First-principles data

r2SCAN run on orthorhombic Al₅Au₅Sr₂ [Pmmm, orthorhombic] finished: lattice constant a = 4.343 Å, lattice parameter b = 5.561 Å, cell parameter along the c axis = 9.957 Å
r2SCAN run on trigonal CdMgSSe [P3m1, trigonal], As-on-S substitution (site 3 of 3), 1/9 substitution finished: computed energy gap between occupied and unoccupied states = 0.458 eV
HSE06 run on Ir5Rh [Amm2], Ag substituting for Rh, 1 in 6 finished: DOS near E_F (about ±0.4 eV) = 0.935 states/eV per atom
r2SCAN run on monoclinic potassium hexafluoroarsenate(001) [C2/m, monoclinic], 12.6-Å-thick slab finished: ionisation energy = 10.15 eV
HSEsol run on AsISr₂, thin film exposing the (112̄0) face, ≈9-Å-thick layer with the outermost As substituted by P, indices in the ordered crystal's lattice basis finished: computed minimum direct band gap = 1.831 eV
r2SCAN+SOC run on trigonal CHfNZr [P3m1, trigonal] (remark: doubtful: it includes the strain energy of another functional's geometry) finished: formation energy = -1.55 eV atom⁻¹
HSE06 run on MgNiSn2 [Cmmm], (100) surface, 9.2 Å film (remark: doubtful) finished: DOS near E_F (about ±0.2 eV) = 0.442 states/eV per atom
EAM (force field) run on hexagonal AlCu₃(0001) [P6₃/mmc, hexagonal], 8.4-Å-thick slab finished: specific surface energy = 1.28 J/m²
HISS run on tetragonal Au₂GaY₃(110) [P4/mmm, tetragonal], 7.5-Å-thick slab finished: DOS near E_F (about ±0.2 eV) = 0.714 states/eV per atom
PBEsol run on Ba3Sr2In4 [P-3m1] finished: frequency of the lowest Γ-point optical mode (negative values denote imaginary frequencies) = 36.85 1/cm
r2SCAN+D3(BJ)-ATM run on monoclinic In₄N₅Sc(010) [Cm, monoclinic], 5.3-Å-thick slab finished: conduction band minimum below the vacuum level = 4.02 eV
HSE06 run on tetragonal Al₄CuNi₅(110) [P4/mmm, tetragonal], 6.1-Å-thick slab finished: DOS near E_F (about ±0.2 eV) = 0.435 states/eV per atom
r2SCAN run on cubic Be₄FeSi [F4̄3m, cubic], Re-on-Fe substitution, 12.5% Re doping finished: lattice constant a = 5.846 Å, average nearest-neighbor distance at the 16-coordinate dopant site = 2.480 Å, relative variation of the volume per atom = 1.887 %
HSE06 run on Ca2Sb2O7 [Imma], S substituting for O (2-fold site), 1 in 28 finished: computed maximum bandgap in the neighbourhood of the Fermi energy = 3.321 eV, computed energy gap between occupied and unoccupied states = 3.321 eV [measured: undoped Ca2Sb2O7 (weberite, Imma): band gap 3.9 eV]
PBEsol run on tetragonal Ge₄IrLa₂Ni₃ [P4̄m2, tetragonal], Co-on-Ni substitution (5-fold site), 1/12 substitution finished: lattice constant a = 4.145 Å, cell parameter along the c axis = 9.882 Å, average nearest-neighbor distance at the 5-coordinate dopant site = 2.379 Å, relative variation of the volume per atom = -0.089 %
PBEsol run on cubic indium monotelluride [Fm3̄m, cubic], S-on-Te substitution, 1/16 substitution (remark: doubtful) finished: energy of substitution = -0.06 eV
PBEsol run on PdNi2Si4 [R-3m], Ga substituting for Si (9-fold site), 1 in 16 finished: DOS near E_F (about ±0.4 eV) = 0.286 states/eV per atom
PBEsol run on Ag3BrI2 [Cm], neutral Br vacancy, 30-atom cell, from the pure elements finished: energy of formation = 2.57 eV
r2SCAN+D3(BJ)-ATM+SOC run on orthorhombic AgHfZn₁₄ [Amm2, orthorhombic], neutral Zn vacancy (next to 1 Ag, 1 Hf and 12 Zn), 32-atom simulation cell finished: DOS near E_F (about ±0.4 eV) = 0.299 states/eV per atom
HISS run on tetragonal Co₂Ga₂Sr(100) [I4/mmm, tetragonal], 4.1-Å-thick slab (remark: doubtful) finished: spin polarization P close to the Fermi level = -0.56 %
sX-LDA run on rhombohedral scandium(III) selenide [R3̄m, rhombohedral], atomically thin sheet, number of layers: 1 finished: conduction band minimum below the vacuum level = 5.01 eV
rev-vdW-DF2 run on tetragonal AsAu₄Ge₃Sr₂ [P4̄m2, tetragonal] finished: DOS near E_F (about ±0.4 eV) = 0.376 states/eV per atom
PBEsol run on orthorhombic silver sulfide(001) [P2₁2₁2₁, orthorhombic], 3.5-Å-thick slab finished: specific surface energy = 0.43 J/m²
r2SCAN run on hexagonal PSn₃Zr₅ [P6₃/mcm, hexagonal], Cd-on-Sn substitution, 1/12 substitution finished: DOS near E_F (about ±0.4 eV) = 0.542 states/eV per atom